First-principles data

Calculations on magnesium mercury cadmium sulfide (MgHgCd2S4) (space group I-42m, #121) with r²SCAN+rVV10 yield an avg. Bader charge (Mg) of 1.67 e, an avg. Bader charge (Hg) of 0.59 e, an avg. Bader charge (Cd) of 0.93 e and an avg. Bader charge (S) of -1.03 e. Calculations on the Sr-Pt-Ga compound Sr3Pt7Ga2 (space group R-3m, #166) with DFT (r2SCAN) yield an avg. Bader charge (Sr) of 1.40 e, an avg. Bader charge (Pt) of -0.79 e and an avg. Bader charge (Ga) of 0.67 e. Calculations on Al3H7S (space group P3m1) with r²SCAN+rVV10 yield an avg. Bader charge (Al) of 2.38 e, an avg. Bader charge (H) of -0.80 e and an avg. Bader charge (S) of -1.56 e. Calculations on Li3SbS3 (space group Pna21) with DFT (r2SCAN) yield an avg. Bader charge (Li) of 0.89 e, an avg. Bader charge (Sb) of 1.19 e and an avg. Bader charge (S) of -1.29 e. With DFT (r2SCAN), we obtain for the Y-Pt-Sn compound Y2Pt3Sn5 (space group Ibam, #72) an avg. Bader charge (Y) of 1.70 e, an avg. Bader charge (Pt) of -1.44 e and an avg. Bader charge (Sn) of 0.18 e. Calculations on C6H8BrN3O2 (space group P21/c, #14) with r²SCAN+rVV10 yield an avg. Bader charge (C) of 0.45 e, an avg. Bader charge (H) of 0.10 e, an avg. Bader charge (O) of -0.52 e, an avg. Bader charge (N) of -0.76 e and an avg. Bader charge (Br) of -0.18 e. With DFT (r2SCAN), we obtain for the Ca-La-Ag compound CaLaAg2 (space group P4/mmm, #123) an avg. Bader charge (Ca) of 1.34 e, an avg. Bader charge (La) of 1.30 e and an avg. Bader charge (Ag) of -1.32 e. With DFT (r2SCAN), we obtain for vanadium tungsten manganese boride (VW2MnB4) (space group Pmm2, #25) an avg. Bader charge (V) of 1.18 e, an avg. Bader charge (W) of 0.75 e, an avg. Bader charge (Mn) of 0.74 e and an avg. Bader charge (B) of -0.85 e. Calculations on strontium cerium titanium oxide (SrCe3Ti4O12) (space group Pm, #6) with r²SCAN+U yield an avg. Bader charge (Sr) of 1.61 e, an avg. Bader charge (Ce) of 2.11 e, an avg. Bader charge (Ti) of 2.13 e and an avg. Bader charge (O) of -1.37 e. With r²SCAN+rVV10, we obtain for C16H15NO2S (space group P-1, #2) an avg. Bader charge (C) of 0.15 e, an avg. Bader charge (H) of 0.03 e, an avg. Bader charge (O) of -1.16 e, an avg. Bader charge (N) of -1.33 e and an avg. Bader charge (S) of 0.78 e. With DFT (r2SCAN), we obtain for the Co-Ru compound Co7Ru (space group Fm-3m, #225) an avg. Bader charge (Co) of 0.06 e and an avg. Bader charge (Ru) of -0.39 e. Calculations on lithium thallium mercury iodide (LiTlHg2I6) (space group R-3, #148) with r²SCAN+rVV10 yield an avg. Bader charge (Li) of 0.90 e, an avg. Bader charge (Tl) of 0.59 e, an avg. Bader charge (Hg) of 0.46 e and an avg. Bader charge (I) of -0.40 e.